First-principles data

alpha-AlF$_3$ (01$\bar{1}$2), 5-fold coordinated site, reaction Al* + 3 F* + HCl(g) → Al vacancy + AlF2Cl(g) + HF(g) at a top Al atom (originally bonded to 5 F), surface unit cell of 1.92 nm²
functional: r²SCAN+rVV10
remark: this method missed its lab check on which materials etch
overall reaction energy per atom removed: 5.91 eV

(100) surface of β-ZrF$_4$ with one ZrF$_4$ unit added, reaction Zr* + 4 F* + 3 CH4(g) → ZrF(CH3)3(g) + 3 HF(g) at the added Zr atom (originally bonded to 6 F), surface unit cell of 1.54 nm²
functional: HSE06-D3(BJ)//r²SCAN+rVV10
remark: r2SCAN+rVV10 missed its lab check on which materials etch
overall reaction energy per atom removed: 8.70 eV

chlorinated ($\bar{1}$11)-oriented slab of monoclinic HfO$_2$ with 9.2 × 10¹⁴ chlorine atoms per cm², reaction Hf* + 4 Cl* + 3 Hhfac(g) → Hf vacancy + HfCl(hfac)3(g) + 3 HCl(g) at a top Hf atom (originally bonded to 4 O and 3 Cl), surface unit cell of 1.31 nm²
functional: ωB97M-V//r²SCAN+rVV10
remark: r2SCAN+rVV10 missed its lab check on which materials etch; includes the strain of a crowded layer; may include a rearrangement of the surface
overall reaction energy per atom removed: 0.53 eV